Simulation summary

MgZnGeO4 in P4122, at 600 K / DFT (r2SCAN) / median mean free path of heat-carrying phonons: 58 nm / median group velocity of heat-carrying phonons: 4.2 km s⁻¹ / τ<sub>median</sub> of heat-conducting phonons: 11 ps